r2SCAN+rVV10 predicts that YScTe6 (Pmmn, no. 59) has a width of the photon-energy range with indefinite permittivity of 1.66 eV, a C* of 8, a lightness in CIE L*a*b* colour space of 74, a redness (a*) of 6, a b* of 5 and a lowest principal plasma energy of 0.52 eV.

hybrid DFT (HSE06) gives Sr8As5Br (I-4, no. 82) a minimum vertical separation between the two lowest conduction bands near the CBM (HSE06, up to 5 eV) of 0.35 eV and a larger of the conduction- and valence-band DOS effective masses from HSE06 of 0.65 m₀.